Computed values

Compound	Space group	measured	Theory	Result
Cu2GaAlS4	I-4	-	DFT (r2SCAN)	calculated density 3.96 g/cm3; decomposition energy (negative if stable) 1 meV atom⁻¹; atomization energy per atom 4.10 eV/atom
tetragonal NaIOF4	#79	-	DFT (r2SCAN)	calculated density 2.65 g/cm3; decomposition energy (negative if stable) 5 meV atom⁻¹; atomization energy per atom 3.03 eV/atom
orthorhombic MoPtSi	#62	-	DFT (r2SCAN)	calculated density 12.24 g/cm3; decomposition energy (negative if stable) 71 meV atom⁻¹; atomization energy per atom 5.83 eV/atom; DOS(EF) 0.41 per eV per atom
rhombohedral BeB2C	#166	-	DFT (r2SCAN)	calculated density 2.22 g/cm3; decomposition energy (negative if stable) 900 meV atom⁻¹; atomization energy per atom 5.24 eV/atom; DOS(EF) 0.29 per eV per atom
rhombohedral RaPoO3	#160	-	r²SCAN+rVV10	calculated density 9.13 g/cm3; atomization energy per atom 4.52 eV/atom
cubic BaPtGe	#198	-	DFT (r2SCAN)	calculated density 8.59 g/cm3; decomposition energy (negative if stable) -177 meV atom⁻¹; atomization energy per atom 4.89 eV/atom; DOS(EF) 0.21 per eV per atom
tetragonal Li2CaPt2	#139	-	DFT (r2SCAN)	calculated density 8.16 g/cm3; atomization energy per atom 3.92 eV/atom; DOS(EF) 0.16 per eV per atom
orthorhombic Sr3TiNb2O10	#63	-	DFT (PBEsol)	calculated density 5.25 g/cm3
monoclinic TlNbOF4	#14	-	r²SCAN+rVV10	calculated density 5.82 g/cm3; decomposition energy (negative if stable) 11 meV atom⁻¹; atomization energy per atom 5.17 eV/atom
tetragonal BaCaAs	#139	-	r²SCAN+rVV10	calculated density 4.36 g/cm3; atomization energy per atom 3.68 eV/atom; DOS(EF) 0.226 per eV per atom
SrSiH6	R-3m	-	r²SCAN+rVV10	calculated density 2.63 g/cm3; atomization energy per atom 2.89 eV/atom
cubic Cs2AuSbCl6	#225	-	r²SCAN+rVV10	calculated density 4.44 g/cm3; decomposition energy (negative if stable) 87 meV atom⁻¹; atomization energy per atom 3.05 eV/atom
hexagonal MgCuAl	#189	-	DFT (r2SCAN)	calculated density 4.08 g/cm3; atomization energy per atom 3.20 eV/atom; DOS(EF) 0.277 per eV per atom
L10 TiHg	P4/mmm	-	DFT (PBEsol)	calculated density 11.53 g/cm3; DOS(EF) 1.19 per eV per atom
tetragonal K2ZnSnSe4	#82	-	DFT (r2SCAN)	calculated density 3.91 g/cm3; atomization energy per atom 3.06 eV/atom
rhombohedral PaBi	#166	-	DFT (r2SCAN)	calculated density 11.36 g/cm3; decomposition energy (negative if stable) 46 meV atom⁻¹; atomization energy per atom 4.58 eV/atom; DOS(EF) 0.19 per eV per atom
monoclinic NaLiB12C2	#6	-	DFT (r2SCAN)	calculated density 2.47 g/cm3; decomposition energy (negative if stable) 44 meV atom⁻¹; atomization energy per atom 5.95 eV/atom
tetragonal Zn2GaSbN4	#82	-	DFT (PBEsol)	calculated density 6.34 g/cm3
tetragonal KCd2AlO4	#121	-	DFT (r2SCAN)	calculated density 5.10 g/cm3; decomposition energy (negative if stable) 74 meV atom⁻¹; atomization energy per atom 4.20 eV/atom
tetragonal CaIrSi3	#107	-	r²SCAN+rVV10	calculated density 6.12 g/cm3; decomposition energy (negative if stable) -2 meV atom⁻¹; atomization energy per atom 5.52 eV/atom; DOS(EF) 0.37 per eV per atom
monoclinic Y2CoRhB4	#11	-	DFT (r2SCAN)	calculated density 6.63 g/cm3; atomization energy per atom 6.02 eV/atom; DOS(EF) 0.146 per eV per atom
Rb2TlPb3F9	P31m	-	DFT (r2SCAN)	calculated density 6.62 g/cm3; decomposition energy (negative if stable) 27 meV atom⁻¹; atomization energy per atom 3.87 eV/atom
Na2BaFeH6	F-43m	-	DFT (r2SCAN)	calculated density 3.56 g/cm3; decomposition energy (negative if stable) 25 meV atom⁻¹; atomization energy per atom 2.64 eV/atom
hexagonal dicalcium plumbide	#194	-	r²SCAN+rVV10	calculated density 5.23 g/cm3; decomposition energy (negative if stable) 14 meV atom⁻¹; atomization energy per atom 3.21 eV/atom; DOS(EF) 0.09 per eV per atom
orthorhombic lanthanum monosilicide	#63	LaSi (Pnma): density = 5.43 g/cm³ (X-ray)	DFT (r2SCAN)	calculated density 5.35 g/cm3; decomposition energy (negative if stable) -33 meV atom⁻¹; atomization energy per atom 5.11 eV/atom; DOS(EF) 0.46 per eV per atom
rhombohedral lead(II) metavanadate	#160	PbV2O6 (Pnma): density = 5.88 g/cm³	DFT (r2SCAN)	calculated density 5.90 g/cm3; decomposition energy (negative if stable) 113 meV atom⁻¹; atomization energy per atom 5.43 eV/atom
monoclinic Mo4O11I2	#5	-	r²SCAN+rVV10	calculated density 4.59 g/cm3; atomization energy per atom 5.24 eV/atom
rhombohedral PbPo(BO3)2	#148	-	DFT (r2SCAN)	calculated density 6.62 g/cm3; decomposition energy (negative if stable) 29 meV atom⁻¹; atomization energy per atom 5.33 eV/atom
monoclinic Li4WO5	#8	-	r²SCAN+U	calculated density 5.57 g/cm3
orthorhombic In2SeS	#51	-	r²SCAN+rVV10	calculated density 5.90 g/cm3; decomposition energy (negative if stable) 27 meV atom⁻¹; atomization energy per atom 3.42 eV/atom
Li2CuAl	P63/mmc	-	r²SCAN+rVV10	calculated density 2.60 g/cm3; atomization energy per atom 2.76 eV/atom; DOS(EF) 0.534 per eV per atom
tetragonal RbNa2Mg2Sb4	#129	-	DFT (r2SCAN)	calculated density 4.05 g/cm3; atomization energy per atom 2.35 eV/atom; DOS(EF) 0.364 per eV per atom